DFT results

Compound; Case; Method; Remark; Result
amorphous In-Ga-Zn oxide (In:Ga:Zn = 2:1:3); "In atom (bonded to 5 O; 3.82 Å from the defect) at interstitial H (charge +1; as a hydroxyl; nearest metals Zn at 2.4 Å, Zn at 2.4 Å, In at 2.7 Å, In at 2.8 Å and In at 2.8 Å)"; HSE06 on r²SCAN geometries; "such values missed their lab check, which had only other elements; a learned potential made the glass"; quadrupole coupling C_Q of ¹¹⁵In -327 MHz
amorphous In-Ga-Zn-O (In:Ga:Zn = 4:1:1); "In atom (bonded to 6 O; 3.98 Å from the defect) at an O vacancy holding one H (charge +1; as H on metal; the missing O was bonded to 2 In and 1 Ga; nearest metals In at 2.0 Å, In at 2.2 Å, Ga at 2.9 Å, In at 3.3 Å and In at 3.9 Å)"; LAK on r²SCAN geometries; "such values missed their lab check, which had only other elements; a learned potential made the glass; includes a lasting rearrangement of the glass"; quadrupole coupling C_Q of ¹¹⁵In 242 MHz
amorphous indium-gallium oxide (1:1 In:Ga); "In atom (bonded to 5 O; 3.87 Å from the defect) at interstitial H (charge +1; as a hydroxyl; nearest metals Ga at 2.4 Å, In at 2.7 Å, Ga at 3.0 Å, Ga at 3.0 Å and In at 3.1 Å)"; LAK on r²SCAN geometries; "such values missed their lab check, which had only other elements; a learned potential made the glass"; quadrupole coupling C_Q of ¹¹⁵In -171 MHz
amorphous In-Ga-Zn-O (In:Ga:Zn = 3:2:1); In atom (bonded to 6 O at 2.06 to 2.28 Å), quenched structure 1, no defects; r²SCAN; "such values missed their lab check, which had only other elements; a learned potential made the glass"; "quadrupole coupling C_Q of ¹¹⁵In 199 MHz; field-gradient asymmetry η 0.84"